Simulation summary

| formula | symmetry | system | functional | remark | result |
|---|---|---|---|---|---|
| TiSnO4 | I-4m2 | - | PBEsol | doubtful: two programs disagree under PBEsol | isotropic average of the lattice thermal conductivity tensor at room temperature 8.293 W/mK; Tr(κL)/3 at room temperature with zero isotopic mass variance 8.346 W/mK |
| Al2HfZn3 | P4/mmm, No. 123 | - | LDA | - | mean density of states in a window of roughly ±0.2 eV centred on EF 0.379 states/eV per atom |
| Hf2Ge | I4/mcm, No. 140 | +4.5% uniaxial strain along [100], other dimensions held | MS0 | - | energy difference ΔE with respect to the unstrained lattice 28.21 meV/atom; σ_uniaxial (tensile > 0) 10.18 GPa |
| Zr8Pt2CuNi | I4/mmm, No. 139 | - | r²SCAN | - | volume 19.5 A^3/atom |
| NbIrPb | F-43m, No. 216 | - | LDA | without LO-TO splitting | highest optical phonon frequency at Γ 186 cm-1 |
| KAgH2 | C2/m, No. 12 | - | vdW-DF-cx | - | lowest q = 0 optical phonon frequency ν_opt (minus sign if imaginary) 28.30 cm-1 |
| AgInGeO4 | I-4, No. 82 | - | r²SCAN | - | electron effective mass m* 0.30 m₀ |
| BaSrZnSeO6 | F-43m, No. 216 | - | MACE-MPA-0+D3(BJ) (machine-learned potential) | - | bulk elastic modulus 132 GPa |
| CaWSeO3 | P1, No. 1 | - | TASK | - | calculated band gap Eg 2.02 eV |
| NiAu3 | I4/mmm | - | HISS | - | mean density of states in a window of roughly ±0.2 eV centred on EF 0.297 states/eV per atom; mean Fermi velocity ⟨vF⟩ 10.40 10⁵ m/s |
| SnAs2O6F2 | P-3m1, No. 164 | - | HSE06+D3 | - | lowest q = 0 optical phonon frequency ν_opt (minus sign if imaginary) -121.1 cm-1 |
| Ta2WGe2Si4 | C222 | - | HSE06 | doubtful: it includes the strain energy of another functional's geometry | formation enthalpy -0.33 eV/atom |
| La3Al | Pm-3m, No. 221 | - | PET-OMAD-S (machine-learned potential) | - | bulk elastic modulus 41 GPa |
| PbSi3 | C2/m, No. 12 | on the lattice of GeSi3 | r²SCAN | - | mean density of states in a window of roughly ±0.2 eV centred on EF 0.121 states/eV per atom |
| In4AlP4As | Imm2, No. 44 | -1.5% biaxial strain in the (010) plane | r²SCANh | - | calculated band gap Eg 1.74 eV |
| MgGd3O | R-3m, No. 166 | - | HISS | - | mean density of states in a window of roughly ±0.4 eV centred on EF 0.613 states/eV per atom; highest spin moment of any atom 7.116 μB |